Simulation summary

Compound  Space group  Functional  Remark  Mixing energy relative to AuCuIn$_2$Te$_4$ and AuAgIn$_2$Te$_4$ in the I$\bar{4}$2m structure [meV/atom]
Au2CuAgIn4Te8  Amm2  HSE06  doubtful: it includes the strain energy of another functional's geometry  2.388